Calculated properties

crystal & symmetry & case & functional & remark & result \\
\hline
AlInSb$_2$ & P$\bar{4}$m2, No. 115 & - & HSE06 with spin–orbit coupling & - & σ/τ (undoped, 600 K) 0.00013 ×10¹⁸ per Ω m s; σ/τ (undoped, 900 K) 0.0085 ×10¹⁸ per Ω m s \\
LiScP2O7 & P21 & at 600 K & r²SCAN & - & median mean free path Λ of thermal energy carriers 15 nm; κ-weighted median phonon speed 3.4 km/s; median lifetime of the phonons responsible for heat conduction 3.8 ps \\
melilite-type Be$_2$Dy$_2$GeO$_7$ & - & - & r²SCAN & - & largest thickness-shear coupling k² 0.7 %; highest e$_{31}$,f under substrate clamping 0.30 C m⁻²; energy-harvesting figure of merit FOM_max 0.79 GPa \\
Zn2CoTa2O8 & C2/c & - & HSE & - & electronic part of the relative permittivity (ε$_{el}$) 4.25; n 2.06; linear birefringence 0.068; reflectance R (hν < E$_g$) 0.120; optical polarizability 18.1 Å³ per formula unit \\
Mg$_2$S$_3$Zn & Cc, No. 9 & - & r²SCAN & - & isochoric specific heat capacity (298 K) 0.629 J/(g K) \\
Ag2MgSnSe4 & I-4 & holes & r2SCAN with spin–orbit coupling & The undoped crystal's own electrons and holes change the coefficient by 10 μV/K or more up to 10¹⁹ per cm³ at 900 K, and the second set's often at heavier doping and lower temperature too. Those values hang on the gap, and on giving electrons and holes the same relaxation time. r2SCAN usually makes a gap too narrow. HSE06 gives these bands a gap of 1.27 eV & largest ratio of power factor to scattering time at 300 K 8.6 ×10¹⁰ W/(m K² s); largest ratio of power factor to scattering time at 600 K 26 ×10¹⁰ W/(m K² s); largest ratio of power factor to scattering time at 900 K 41 ×10¹⁰ W/(m K² s) \\
Ge & - & temp. 300 K & r²SCAN & - & 3rd-order/2nd-order force ratio in percent for thermal displacements with classical statistics 15; four-phonon scattering as a percentage of all scattering of heat-carrying phonons 9; tunnelling contribution as a percentage of thermal conductivity 0.00 \\
SScSe & P$\bar{1}$, No. 2 & - & r2SCAN with spin–orbit coupling & - & intrinsic carrier conc. (T = 900 K) 7.6e+16 cm^-3 \\